* hcp In [P63/mmc]: r2SCAN meta-GGA (remark: doubtful: it includes the strain energy of another functional's geometry) ΔE relative to R-3m 14.60 meV/atom